DFT results

[r2SCAN meta-GGA] PbSn(AsO4)2 (C2/m): electrons per atom (filled shells, Sn 5p) = 0.9, band centre from the valence band top (filled shells, Sn 5p) = -4.85 eV, electrons per atom (filled shells, As 4s) = 0.5, band centre from the valence band top (filled shells, As 4s) = -8.44 eV, electrons per atom (filled shells, As 4p) = 1.2, band centre from the valence band top (filled shells, As 4p) = -4.55 eV
[r2SCAN meta-GGA] Ba3Mg2Au4Ga2 (P-3m1): electrons per atom (filled shells, Ga 4p) = 2.7, band centre from the Fermi level (filled shells, Ga 4p) = -2.07 eV
[r2SCAN+U] Mn2Pd3O8 (C2/m): electrons per atom (filled shells, Mn 3d) = 5.1, band centre from the valence band top (filled shells, Mn 3d) = -2.41 eV, electrons per atom (filled shells, Pd 4d) = 7.9, band centre from the valence band top (filled shells, Pd 4d) = -4.17 eV, electrons per atom (filled shells, O 2p) = 4.9, band centre from the valence band top (filled shells, O 2p) = -3.78 eV
[r2SCAN meta-GGA] Zr6MnCu (I4/mmm): electrons per atom (filled shells, Zr 4d) = 3.2, band centre from the Fermi level (filled shells, Zr 4d) = -1.52 eV, electrons per atom (filled shells, Mn 3d) = 5.7, band centre from the Fermi level (filled shells, Mn 3d) = -2.62 eV, electrons per atom (filled shells, Cu 3d) = 9.6, band centre from the Fermi level (filled shells, Cu 3d) = -3.41 eV
[r2SCAN meta-GGA] PbCeF6 (P2/c): electrons per atom (filled shells, Ce 4f) = 0.8, band centre from the valence band top (filled shells, Ce 4f) = -2.19 eV, electrons per atom (filled shells, F 2p) = 5.5, band centre from the valence band top (filled shells, F 2p) = -2.32 eV
[r2SCAN meta-GGA] YRh2Al10 (Cmcm): electrons per atom (filled shells, Y 4d) = 2.3, band centre from the Fermi level (filled shells, Y 4d) = -2.81 eV, electrons per atom (filled shells, Rh 4d) = 8.5, band centre from the Fermi level (filled shells, Rh 4d) = -3.86 eV, electrons per atom (filled shells, Al 3p) = 2.1, band centre from the Fermi level (filled shells, Al 3p) = -4.47 eV
[r2SCAN meta-GGA] Y3Pd2Ga9 (Immm): electrons per atom (filled shells, Y 4d) = 2.1, band centre from the Fermi level (filled shells, Y 4d) = -2.94 eV, electrons per atom (filled shells, Pd 4d) = 9.3, band centre from the Fermi level (filled shells, Pd 4d) = -3.91 eV, electrons per atom (filled shells, Ga 4s) = 1.0, band centre from the Fermi level (filled shells, Ga 4s) = -7.45 eV
[r2SCAN meta-GGA] LaRhAuSn2 (P4/nmm): electrons per atom (filled shells, La 5d) = 2.1, band centre from the Fermi level (filled shells, La 5d) = -2.21 eV, electrons per atom (filled shells, La 4f) = 0.2, band centre from the Fermi level (filled shells, La 4f) = -1.56 eV, electrons per atom (filled shells, Rh 4d) = 8.5, band centre from the Fermi level (filled shells, Rh 4d) = -2.38 eV
[r2SCAN meta-GGA] Rb3WH7 (Fmm2): electrons per atom (filled shells, Rb 4p) = 6.0, band centre from the valence band top (filled shells, Rb 4p) = -11.41 eV, electrons per atom (filled shells, W 5d) = 4.9, band centre from the valence band top (filled shells, W 5d) = -1.80 eV, electrons per atom (filled shells, H 1s) = 1.3, band centre from the valence band top (filled shells, H 1s) = -2.74 eV
[r2SCAN meta-GGA] Co3InSn5 (P6/mmm): electrons per atom (filled shells, Sn 5s) = 1.5, band centre from the Fermi level (filled shells, Sn 5s) = -7.48 eV, electrons per atom (filled shells, Sn 5p) = 2.6, band centre from the Fermi level (filled shells, Sn 5p) = -3.60 eV
[r2SCAN+rVV10] Ba2ZnBi3 (Pmm2): electrons per atom (filled shells, Bi 6p) = 4.1, band centre from the Fermi level (filled shells, Bi 6p) = -2.25 eV
[r2SCAN meta-GGA] Mg2Pd6B (P4/mmm): electrons per atom (filled shells, Pd 4d) = 9.4, band centre from the Fermi level (filled shells, Pd 4d) = -2.87 eV, electrons per atom (filled shells, B 2p) = 2.4, band centre from the Fermi level (filled shells, B 2p) = -4.98 eV
[r2SCAN+rVV10] K2CuVS4 (Fddd): electrons per atom (filled shells, S 3p) = 4.8, band centre from the valence band top (filled shells, S 3p) = -2.58 eV
[r2SCAN meta-GGA] Cu6Au3Ga (P21/m): electrons per atom (filled shells, Cu 3d) = 9.8, band centre from the Fermi level (filled shells, Cu 3d) = -2.90 eV, electrons per atom (filled shells, Au 5d) = 9.7, band centre from the Fermi level (filled shells, Au 5d) = -4.95 eV, electrons per atom (filled shells, Ga 4s) = 1.3, band centre from the Fermi level (filled shells, Ga 4s) = -7.00 eV
[r2SCAN meta-GGA] CsYZnO3 (Cmcm): electrons per atom (filled shells, O 2p) = 5.2, band centre from the valence band top (filled shells, O 2p) = -1.53 eV
[r2SCAN meta-GGA] Ni14SiP (P4/mmm): electrons per atom (filled shells, Ni 3d) = 8.8, band centre from the Fermi level (filled shells, Ni 3d) = -2.32 eV, electrons per atom (filled shells, Si 3p) = 3.1, band centre from the Fermi level (filled shells, Si 3p) = -5.18 eV, electrons per atom (filled shells, P 3p) = 3.8, band centre from the Fermi level (filled shells, P 3p) = -6.02 eV
[r2SCAN meta-GGA] CaReO4Cl·2H2O (Cmcm): electrons per atom (filled shells, Cl 3p) = 5.6, band centre from the valence band top (filled shells, Cl 3p) = -0.28 eV
[r2SCAN meta-GGA] La2AgAu (Pmn2_1): electrons per atom (filled shells, La 5d) = 2.2, band centre from the Fermi level (filled shells, La 5d) = -1.88 eV, electrons per atom (filled shells, La 4f) = 0.1, band centre from the Fermi level (filled shells, La 4f) = -2.00 eV, electrons per atom (filled shells, Ag 4d) = 9.7, band centre from the Fermi level (filled shells, Ag 4d) = -5.38 eV
[r2SCAN meta-GGA] TaRh4Zn3 (P4/mmm): electrons per atom (filled shells, Ta 5d) = 3.8, band centre from the Fermi level (filled shells, Ta 5d) = -3.59 eV, electrons per atom (filled shells, Rh 4d) = 8.6, band centre from the Fermi level (filled shells, Rh 4d) = -2.71 eV, electrons per atom (filled shells, Zn 3d) = 10, band centre from the Fermi level (filled shells, Zn 3d) = -7.12 eV
[r2SCAN+rVV10] PtBi3Te (P2_1/m): electrons per atom (filled shells, Pt 5d) = 9.0, band centre from the Fermi level (filled shells, Pt 5d) = -3.55 eV, electrons per atom (filled shells, Bi 6s) = 1.9, band centre from the Fermi level (filled shells, Bi 6s) = -10.98 eV, electrons per atom (filled shells, Bi 6p) = 2.9, band centre from the Fermi level (filled shells, Bi 6p) = -3.26 eV
[r2SCAN meta-GGA] La4Ni3Pd (Pmm2): electrons per atom (filled shells, La 5d) = 2.3, band centre from the Fermi level (filled shells, La 5d) = -2.00 eV, electrons per atom (filled shells, La 4f) = 0.2, band centre from the Fermi level (filled shells, La 4f) = -1.67 eV, electrons per atom (filled shells, Ni 3d) = 8.9, band centre from the Fermi level (filled shells, Ni 3d) = -1.75 eV
[r2SCAN+rVV10] Rb2HfI5Br (I4mm): electrons per atom (filled shells, Rb 4p) = 6.0, band centre from the valence band top (filled shells, Rb 4p) = -10.43 eV, electrons per atom (filled shells, Hf 5d) = 2.6, electrons per atom (filled shells, I 5p) = 5.4, band centre from the valence band top (filled shells, I 5p) = -1.61 eV, electrons per atom (filled shells, Br 4p) = 5.4
[r2SCAN meta-GGA] WMoCr (P3m1): electrons per atom (filled shells, W 5d) = 4.8, band centre from the Fermi level (filled shells, W 5d) = -3.07 eV, electrons per atom (filled shells, Mo 4d) = 5.2, band centre from the Fermi level (filled shells, Mo 4d) = -3.10 eV, electrons per atom (filled shells, Cr 3d) = 5.1, band centre from the Fermi level (filled shells, Cr 3d) = -2.27 eV
[r2SCAN+U] EuNi2V2O8 (R-3): electrons per atom (filled shells, V 3d) = 2.9, band centre from the valence band top (filled shells, V 3d) = -6.29 eV, electrons per atom (filled shells, O 2p) = 4.9, band centre from the valence band top (filled shells, O 2p) = -5.57 eV
[r2SCAN meta-GGA] Ti3PdPt2ZnIn2 (Amm2): electrons per atom (filled shells, Zn 3d) = 9.9, band centre from the Fermi level (filled shells, Zn 3d) = -7.36 eV, electrons per atom (filled shells, In 5s) = 1.1, band centre from the Fermi level (filled shells, In 5s) = -6.47 eV, electrons per atom (filled shells, In 5p) = 2.5, band centre from the Fermi level (filled shells, In 5p) = -3.32 eV
[r2SCAN meta-GGA] Ca2PtAuAl4 (Amm2): electrons per atom (filled shells, Pt 5d) = 9.1, band centre from the Fermi level (filled shells, Pt 5d) = -4.09 eV, electrons per atom (filled shells, Au 5d) = 9.6, band centre from the Fermi level (filled shells, Au 5d) = -5.89 eV, electrons per atom (filled shells, Al 3p) = 2.5, band centre from the Fermi level (filled shells, Al 3p) = -2.95 eV
[r2SCAN meta-GGA] La2PtGa3 (Pmm2): electrons per atom (filled shells, Ga 4s) = 1.1, band centre from the Fermi level (filled shells, Ga 4s) = -6.53 eV, electrons per atom (filled shells, Ga 4p) = 2.2, band centre from the Fermi level (filled shells, Ga 4p) = -2.24 eV
[r2SCAN+rVV10] EuAu3(CN)6·3H2O (P6_3/mcm): electrons per atom (filled shells, C 2p) = 2.6, band centre from the Fermi level (filled shells, C 2p) = -4.28 eV, electrons per atom (filled shells, O 2p) = 5.0, band centre from the Fermi level (filled shells, O 2p) = -5.00 eV, electrons per atom (filled shells, N 2p) = 3.6, band centre from the Fermi level (filled shells, N 2p) = -3.78 eV
[r2SCAN meta-GGA] Ag6ZnIn (R-3): electrons per atom (filled shells, In 5p) = 2.7, band centre from the Fermi level (filled shells, In 5p) = -3.24 eV
[r2SCAN meta-GGA] AgAu5Ga2 (Immm): electrons per atom (filled shells, Ag 4d) = 9.9, band centre from the Fermi level (filled shells, Ag 4d) = -4.54 eV, electrons per atom (filled shells, Au 5d) = 9.7, band centre from the Fermi level (filled shells, Au 5d) = -4.82 eV, electrons per atom (filled shells, Ga 4s) = 1.4, band centre from the Fermi level (filled shells, Ga 4s) = -6.66 eV
[r2SCAN meta-GGA] Zr3CoRu2 (P4/mmm): electrons per atom (filled shells, Zr 4d) = 3.0, band centre from the Fermi level (filled shells, Zr 4d) = -2.64 eV, electrons per atom (filled shells, Co 3d) = 7.7, band centre from the Fermi level (filled shells, Co 3d) = -2.39 eV, electrons per atom (filled shells, Ru 4d) = 7.4, band centre from the Fermi level (filled shells, Ru 4d) = -2.68 eV
[r2SCAN meta-GGA] ordered Cd0.25Zn0.75O (Pmn2_1): electrons per atom (filled shells, Cd 4d) = 9.9, band centre from the valence band top (filled shells, Cd 4d) = -6.96 eV, electrons per atom (filled shells, Zn 3d) = 9.9, band centre from the valence band top (filled shells, Zn 3d) = -4.55 eV, electrons per atom (filled shells, O 2p) = 5.4, band centre from the valence band top (filled shells, O 2p) = -2.84 eV